## Si at the Σ5 [001] symmetric tilt grain boundary with (310) boundary plane in fcc Ir, interstitial, 1.07 solute atoms/nm²
r²SCAN results
smallest distance between an silicon atom and any iridium atom: 2.34 Å
q_Bader(Si solute): 1.74 e
expansion normal to the boundary relative to the clean boundary: 0.09 Å